Computed values

otherwise hydrogen-saturated 2×1 silicon (001) surface, band of the antisymmetric Ge-H stretch of GeH3 bonded to Ge (mixed with the antisymmetric Ge-H stretch of GeH3 bonded to Si; 2 modes per cell) at the reacting site after the step Ge2H6(g) → GeH3* + GeH3* (at the two atoms of one dimer (bare Si and bare Ge)), 2.4 nm² cell / GGA-PBEsol (remark: not checked against measurements; the product may have lower forms; rough, from few k-points) / infrared intensity per cell, sum of the two in-plane polarizations: 250 km/mol
amorphous SiO2 with a surface OH density of 4.1 nm⁻², band of the antisymmetric Si-Cl stretch of Cl bonded to Si (the lower in wavenumber of 2 such; one mode per cell) at the reacting site after the step O-H* + SiCl4 → O-SiCl3* + HCl, 1.5 nm² cell / r²SCAN+rVV10 (remark: not checked against measurements; one small patch, and a learned potential made the glass; the product may have lower forms) / IR intensity per cell with the field normal to the surface: 60 km/mol
Ir(111) (clean), band of the rock of CH3 bonded to N (mixed with the antisymmetric deformation of CH3 bonded to N; the highest in wavenumber of 4 such; 3 modes per cell) at the reacting site after the step Hf(NMe2)4 → Hf(NMe2)3* + NMe2*, 1.0 nm² cell / GGA-PBEsol (remark: not checked against measurements; the product may have lower forms) / IR intensity per cell with the field normal to the surface: 9.0 km/mol
Ru(0001) (clean), band of the C-H stretch of CH bonded to two C and Ru (the higher in wavenumber of 2 such; 5 modes per cell) at the reacting site after the step RuCp2 → Ru(C5H5)* + C5H5*, 1.0 nm² cell / GGA-PBEsol (remark: not checked against measurements; the product may have lower forms) / IR intensity per cell with the field normal to the surface: 1.2 km/mol
hydroxylated α-Al2O3(0001), with 15.3 bridging OH per nm², band of the C-O stretch of CO bonded to Ru (the lower in wavenumber of 2 such; one mode per cell) at the reacting site after the step Ru(dmbd)(CO)3 → Ru(dmbd)(CO)2* + CO (dmbd = 2,3-dimethylbutadiene), 1.4 nm² cell / GGA-PBEsol (remark: not checked against measurements; the product may have lower forms) / IR intensity per cell with the field normal to the surface: 0.0 km/mol
β-Si3N4(0001) surface terminated with 6.0 NH2 and 6.0 NH per nm², band of the bend of NH bonded to two B and Si (mixed with the bend of NH bonded to two Si; the lower in wavenumber of 2 such; one mode per cell) at the reacting site after the step N-H* + B2H6 → N-B2H5* + H2, 1.5 nm² cell / r²SCAN+rVV10 (remark: not checked against measurements; the product may have lower forms) / IR intensity per cell with the field normal to the surface: 6.5 km/mol
aminated monoclinic HfO2(001) with 3.8 bridging NH2 and 3.8 bridging OH per square nanometre, band of the Hf-N stretch of NH bonded to three Hf (mixed with the bend of NH bonded to three Hf; the higher in wavenumber of 2 such; one mode per cell) at the reacting site after the step N-H* + HfCl4 → N-HfCl3* + HCl, 1.1 nm² cell / rev-vdW-DF2 (remark: not checked against measurements; the product may have lower forms) / IR intensity per cell with the field normal to the surface: 8.8 km/mol
TiN(111), with a full layer of O in the places of the next N, band of the skeletal bend at Ti bonded to three N and three O (mixed with the motion of the slab's own bonds; 5 modes per cell), 0.9 nm² cell / r²SCAN+rVV10 (remark: not checked against measurements; an idealized termination; less sure, as it couples to atoms that were held) / IR intensity per cell with the field normal to the surface: 0.0 km/mol
adsorbate-free AlN(10-10), band of the torsion of CH3 bonded to N (mixed with the motion of the slab's own bonds; 5 modes per cell) at the reacting site after the step Hf(NMe2)4 → Hf(NMe2)3* + NMe2*, 0.9 nm² cell / HSE06-D3(BJ) (remark: not checked against measurements; this method's intensities are noisy here, and weak ones by twofold or more; the product may have lower forms; less sure, as it couples to atoms that were held) / IR intensity per cell with the field normal to the surface: 2.6 km/mol
H/Si0.5Ge0.5(100)-(2×1) with two H per dimer (one on each atom), band of the bend of SiH bonded to three Ge (2 modes per cell) at the reacting site before the step Si-H* + SiMe3(NMe2) → Si-SiMe3* + HNMe2, 1.2 nm² cell / GGA-PBEsol (remark: not checked against measurements; one random arrangement of the alloy) / IR intensity per cell with the field normal to the surface: 0.2 km/mol
H-covered In0.5Ga0.5P(001)-2×2, band of the symmetric C-H stretch of CH3 bonded to Zn (one mode per cell) at the reacting site after the step Zn(CH3)2(g) + H* → ZnCH3* + CH4(g) (at a surface P atom; with one H on each dimer), 1.3 nm² cell / GGA-PBEsol (remark: not checked against measurements; the product may have lower forms) / IR intensity per cell with the field normal to the surface: 5.2 km/mol
amorphous InGaZnO4 with 6.9 OH per nm², band of the bend of OH bonded to Ga (the lower in wavenumber of 2 such; one mode per cell) at the reacting site before the step O-H* + O-ZnEt* → (O)2Zn* + C2H6 (earlier: ZnEt2 binds at O-H and loses Et as C2H6), 1.2 nm² cell / r²SCAN+rVV10 (remark: not checked against measurements; one small patch, and a learned potential made the glass) / IR intensity per cell with the field normal to the surface: 19 km/mol
(10-10) face of GaN whose topmost Ga atoms each carry one NH2 and whose topmost N atoms each carry one H, band of the N-H stretch of hydrogen-bonded NH2 bonded to Ga (one mode per cell) at the reacting site after the step N-H* + SiMe3(NMe2) → N-SiMe3* + HNMe2, 1.0 nm² cell / r²SCAN+rVV10 (remark: not checked against measurements; the product may have lower forms) / IR intensity per cell with the field normal to the surface: 0.2 km/mol
Rh(111) (clean), band of the rock of CH3 bonded to C (mixed with the twist of CH2 bonded to C and Zn; the 3rd highest in wavenumber of 4 such; 3 modes per cell) at the reacting site after the step ZnEt2 → ZnEt* + Et*, 1.0 nm² cell / r²SCAN+rVV10 (remark: not checked against measurements; the product may have lower forms) / IR intensity per cell with the field normal to the surface: 0.7 km/mol
Mo(110) (clean), band of the symmetric Mo-C stretch of CH2 bonded to C and three Mo (mixed with the skeletal bend at Mo bonded to C and 10 Mo; one mode per cell) at the reacting site after the step Et* → CH2=CH2* + H* (earlier: Et is adsorbed alone), 1.1 nm² cell / rev-vdW-DF2 (remark: not checked against measurements; the product may have lower forms) / IR intensity per cell with the field normal to the surface: 0.0 km/mol
one-third dissociated H2S monolayer on zinc-blende ZnS(110) (one molecule per surface Zn, fragments SH and H), band of the S-H stretch of hydrogen-bonded SH2 bonded to Zn (the lower in wavenumber of 2 such; one mode per cell) at the reacting site after the step S-H* + SiMe3(NMe2) → S-SiMe3* + HNMe2, 1.2 nm² cell / GGA-PBEsol (remark: not checked against measurements; the product may have lower forms) / IR intensity per cell with the field normal to the surface: 0.4 km/mol
bare hexagonal La2O3(0001), band of the antisymmetric La-O stretch of O bonded to three La and Mo (mixed with the La-O stretch of O bonded to La and Mo; 2 modes per cell) at the reacting site after the step MoO2Cl2 → MoO2Cl* + Cl*, 1.2 nm² cell / r²SCAN+rVV10 (remark: not checked against measurements; the product may have lower forms; less sure, as it couples to atoms that were held) / IR intensity per cell with the field normal to the surface: 0.1 km/mol
Ge(100)-(2×1), with one SH and one H on each dimer, and every SH on the same side of the row, band of the symmetric C-H stretch of CH3 bonded to Si (3 modes per cell) at the reacting site after the step S-H* + SiMe3(NMe2) → S-SiMe3* + HNMe2, 1.3 nm² cell / GGA-PBEsol (remark: not checked against measurements; the product may have lower forms; rough, from few k-points) / infrared intensity per cell, sum of the two in-plane polarizations: 13 km/mol
adsorbate-free MgO(100), band of the C-H stretch of CH3 bonded to N (the 3rd highest in wavenumber of 3 such; 2 modes per cell) at the reacting site after the step SiMe3(NMe2) → SiMe3* + NMe2*, 1.4 nm² cell / rev-vdW-DF2 (remark: not checked against measurements; the product may have lower forms) / IR intensity per cell with the field normal to the surface: 57 km/mol
Cu(110) (clean), band of the antisymmetric Si-C stretch of CH3 bonded to Si (mixed with the rock of CH3 bonded to Si; one mode per cell) at the reacting site after the step SiMe3(NMe2) → SiMe3* + NMe2*, 1.1 nm² cell / rev-vdW-DF2 (remark: not checked against measurements; the product may have lower forms) / IR intensity per cell with the field normal to the surface: 0.6 km/mol
Al(111) (clean), band of the antisymmetric deformation of CH3 bonded to Al (mixed with the antisymmetric deformation of CH3 bonded to Si; 2 modes per cell) at the reacting site after the step SiMe3* → SiMe2* + Me* (earlier: SiMe3(NMe2) dissociates at its bond to NMe2), 1.1 nm² cell / GGA-PBEsol (remark: not checked against measurements; the product may have lower forms) / IR intensity per cell with the field normal to the surface: 0.1 km/mol